We ran DFT-PBE on V_Pt[0] (next to 8 Pt and 4 Ru) in Pt4Ru [I4/mmm] (supercell size: 25 atoms) and found that its DOS within ~0.4 eV of EF is 1.270 states/eV per atom. When the (11-20) surface plane of Zn3Hg2S4Se [R3m] (5.9 Å thick film) is calculated with DFT-PBE, the EA is 3.8 eV. When the (100) surface plane of Al4ZnCu [I422] (6.2 Å thick film) is calculated with DFT-PBE, the DOS within ~0.2 eV of EF is 0.265 states/eV per atom. When the (001) surface plane of ZrSi2 [Cmcm] (9.1 Å thick film) is calculated with DFT-PBEsol, the mean NN distance is 2.525 Å, the geometric slab thickness excluding atomic radii is 7.546 Å and the minimum distance between any two atoms is 2.365 Å. When ScAlN2 [Pmm2] is calculated with DFT-PBEsol (remark: doubtful), the ε∞ (isotropic average) is 8.302 and the static refractive index n(0) averaged over directions is 2.881. When the (010) surface of Pt2GeSi [P21/m] (7.3 Å film) is calculated with DFT-PBE (remark: doubtful), the DOS at the Fermi level is 0.355 states/eV per atom. We ran DFT-PBEsol on the (100) surface plane of In5As4Sb [I-4m2] (4.4 Å thick film) and found that its mean NN distance is 2.612 Å, its geometric slab thickness excluding atomic radii is 3.390 Å and its minimum distance between any two atoms is 2.585 Å. When Pd_Se[0] in PdSe2 [Pbca] (24-atom cell, Se-rich growth conditions) is calculated with optB88-vdW (remark: doubtful: it includes the strain energy of another functional's geometry), the formation enthalpy is 1.3 eV. When the (100) surface plane of Ti3CN2 [C2/m] (9.0 Å thick film) is calculated with DFT-PBEsol, the surface energy per unit area is 3.6 J/m^2. We ran rev-vdW-DF2 on a 2D sheet of 1T-HfSe2 (2L) and found that its ionization potential is 5.7 eV. We ran DFT-PBEsol on InSc2N3 [C2/m] and found that its E_f is -1.3 eV per atom. We ran revTPSS on a 2D sheet of 3R-MoSe2 [R3m] (1 monolayer) and found that its calculated minimum direct energy gap is 1.569 eV. When bulk MoSe2 (P63/mmc) is measured, the smallest direct gap is 1.42 eV (bulk). We ran MACE-MPA-0+D3(BJ) (machine-learned potential) on Al substituting for Ga in In3GaSe2S2 [P3m1] (under -3% of biaxial strain in the (0001) plane, 1 in 4) and found that its ΔE_sub is -0.2 eV. When the (110) surface plane of NiCo2Ti3Si3 [Amm2] (7.0 Å thick film) is calculated with DFT-PBE, the DOS within ~0.2 eV of EF is 0.875 states/eV per atom. We ran DFT-PBE on a (0001) surface slab of AlN (thickness ≈ 15 Å, Ga substituted for the outermost Al) and found that its EA is 2.5 eV. When V_Ge[0] in scheelite HfGeO4 (supercell size: 24 atoms) is calculated with DFT-PBE, the mean radial displacement of the defect's first coordination shell (positive outward) is 0.180 Å and the maximum host-atom displacement Δr_max is 0.193 Å. When SnHfS4 [P3m1] is calculated with PBE+D3(BJ), the calculated widest gap in the density of states around EF is 1.058 eV and the calculated electronic gap between occupied and empty levels is 1.058 eV. We ran DFT (LDA) on the (110) surface plane of AgNaCl2 [P4/mmm] (5.5 Å thick film) and found that its EA is 4.1 eV. When ZnMgGeSiN4 [P1] is calculated with GLLB-SC, the effective mass of electrons is 0.28 m₀. We ran DFT-PBEsol on the (11-20) surface of In3PAsSb [P3m1] (6.5 Å film) and found that its surface energy per unit area is 0.5 J/m^2. We ran DFT-PBEsol on epsilon-FeSi and found that its calculated electronic gap between occupied and empty levels is 0.126 eV. We ran GFN1-xTB (tight binding) on AuRu7 [Pmm2] (widely separated impurity pair) and found that its energy change ΔE on forming the pair from isolated defects is 0.119 eV. We ran DFT-PBE on the (001) surface plane of NaCl-type NaBr (11.9 Å thick film) (remark: doubtful: it includes the strain energy of another functional's geometry) and found that its surface energy per unit area is 0.1 J/m^2. Measurements on it find a surface energy of 0.178 J/m² ((001) face, extrapolated to 0 K, cleavage or contact angle). We ran optB88-vdW on In substituting for Si (site 2 of 4) in GeSi2C2Sn [P3m1] (1 in 12) and found that its DOS within ~0.4 eV of EF is 0.160 states/eV per atom. When Br_Se in Ga2In3Te3Se2 [C2/m] (dopant: Br, 16.7%) is calculated with PW91, the DOS within ~0.4 eV of EF is 0.438 states/eV per atom. When the (111) surface of Ni [Fm-3m] (10.2 Å film) is calculated with PET-OMat-S (machine-learned potential), the surface energy per unit area is 2.0 J/m^2. Experiment gives Ni (Fm-3m) a mean surface energy of 1.9 J/m² (solid-vapour, near melting point). We ran PBEsol+D3(BJ) on Ga2AlBN4 [Amm2] (remark: doubtful: it includes the strain energy of another functional's geometry) and found that its enthalpy of mixing ΔH_mix from the Amm2 end members AlB3N4 and AlGa3N4 is 148.7 meV per atom. When the (10-10) surface plane of Fe2Si [P-3m1] (13.6 Å thick film) is calculated with DFT (LDA), the net magnetization is 0.9 μB/atom. We ran DFT-r2SCAN on MgMn6Sn3Ge3 [P-6m2] and found that its DOS within ~0.4 eV of EF is 0.488 states/eV per atom, its DOS spin polarization near EF is 0.01 % and its maximum atom-resolved spin moment is 2.850 μB. When the (0001) surface plane of C40 VSi2 [P6_422] (8.4 Å thick film) is calculated with DFT-PBEsol, the mean NN distance is 2.473 Å, the geometric slab thickness excluding atomic radii is 6.444 Å and the minimum distance between any two atoms is 2.429 Å. We ran SCAN on a (10-10) film of CdTe (about 12 Å thick, with Se for the outermost Te) and found that its EA is 4.4 eV. We ran HSE06@PBE on the (11-20) surface plane of GaInN2 [R3m] (8.5 Å thick film) and found that its EA is 4.6 eV.